First-principles data

NaCl-type calcium monotelluride, neutral copper in an interstitial position, 32-atom cell, Te-rich growth conditions by PW91 => formation energy 2.05 eV
TaWN2 (Pmc21), C substituting for N (next to 4 Ta and 2 W), 6.25% C by GGA-PBE => lattice constant a 2.886 Å, lattice constant b 5.842 Å, lattice constant c 5.059 Å, mean distance from the doped site to its 6 nearest neighbours 2.221 Å, change in volume per atom 0.154 %
Hf2ZrTi2S10 (C2), nanosheet, 1-layer slab by rev-vdW-DF2 => hole mass (harmonic mean over directions) 0.210 m_e
Na2MnN2 (P-3m1) by PET-OMat-S (machine-learned potential) => volume 13.6 Å³ per atom
MgZnSe2, (11-20) surface slab, ≈8-Å-thick layer, film plane {110} in the underlying cubic frame, outermost Se exchanged for O by HSE => calculated smallest direct gap 2.740 eV
GeIn2Te4 (R-3m) by DFT-LDA => lowest optical phonon at the zone centre (negative if imaginary) -35.88 cm⁻¹
(001) PdNiSi2 surface (P2_1/m), 17.5 Å thick by GGA-PBE => work function 4.67 eV
(010) ScInN2 surface (Pmmn), 9.0 Å thick by GGA-PBE => electron affinity 2.50 eV
Heusler MnNi2Sb (Fm-3m), (110) surface, 6.2 Å film by PET-OMat-S (machine-learned potential) => surface energy 0.97 J/m²
RuCoNi2Si8 (P4/mmm), neutral native cobalt interstitial, 24-atom cell, μi = μi(pure element) by GGA-PBE => formation energy -0.44 eV
FeCo4 (Immm) by PET-OMat-S (machine-learned potential) => shear modulus (Hill average) 76.41 GPa, Young's modulus (Hill average) 200.2 GPa
SrCaCd4Sb4 (C2/m) by r²SCAN => energy of mixing from CaCd2Sb2 and SrCd2Sb2 in the P-3m1 structure 3.616 meV/atom
Cd3HgSTe2Se (Cm) by r²SCAN => formation energy -0.54 eV per atom
Sb3AlGa2P2As4 (Cm) by MACE-MPA-0 (machine-learned potential) => formation energy -0.09 eV per atom
NbMoW2Se8 (Pmm2) by r2SCAN+D3(BJ) => mean distance from Mo to its 6 nearest neighbours 2.535 Å
CdMg2ZnS3Se (Cm) by r²SCAN => electron effective mass 0.22 electron masses